{"compound": "wurtzite BeO", "space_group": "P63mc", "system": "interstitial Pd", "method": "DD-RSH-CAM", "closest palladium–beryllium distance, charge state -4 [angstrom]": 1.97}